DFT results

RbK4CuSb2 (space group R-3m)
functional: vdW-DF3-opt1
hole effective mass mh* harmonically averaged over directions: 0.867 m_0

Mg6BeSe3Te4 (space group R3m)
functional: r2SCAN
hole effective mass mh* harmonically averaged over directions: 0.580 m_0

Zn2CdHgS3Se (space group Amm2)
functional: r2SCAN
hole effective mass mh* harmonically averaged over directions: 0.293 m_0
frequency of the highest optical mode at Γ in the computed cell: 300.5 cm⁻¹
mixing energy relative to Cd3HgS3Se and Zn3HgS3Se in the Amm2 structure: 9.802 meV/atom

ordered In0.4Ga0.2Al0.4Sb (space group Imm2)
functional: PBEsol
remark: doubtful: the gap is so narrow that the bands may be inverted
hole effective mass mh* harmonically averaged over directions: 0.059 m_0